Computed values

crystal & system & method & remark & molecular adsorption energy (negative if bound) [eV] \\
\hline
hydroxylated monoclinic HfO2(-111), with 2.3 terminal OH and 2.3 bridging OH per nm² & HfCl4 adsorbed on a full inhibitor layer of (dimethylamino)trimethylsilane (bound by SiMe3(NMe2) + H* → SiC3H9* + C2H7N; 3.1 per nm²), 1.31 nm² cell & rev-vdW-DF2//r2SCAN+rVV10 & not checked against measurements & -0.28 \\